With r2SCAN meta-GGA, we obtain for AgAuHf (space group I4mm) an a of 3.536 Å and a c-axis lattice parameter of 8.797 Å.
Calculations on the point defect Ga_Sn in Pt4SnSe10 (space group P-3m1) (site fraction 1/4) with r2SCAN+D3(BJ) yield an a of 3.748 Å, a c-axis lattice parameter of 26.47 Å, an average distance from the impurity site to the 6 nearest atoms of 2.605 Å and a lattice volume change on a per-atom basis of -2.582 %.